First-principles data

a-HfO<sub>2</sub> slab with 6.7 surface OH per nm², reaction OH* + OctSH → C8H17S* + H2O (OctSH = 1-octanethiol), 2.39 nm² cell; rev-vdW-DF2//r2SCAN+rVV10 (remark: r2SCAN+rVV10 missed its lab check on barriers; a lower path may exist; one patch of a glass that a learned potential made); transition-state energy relative to the adsorbed state: 0.56 eV; energy of the transition state with respect to the separated reactants: -0.71 eV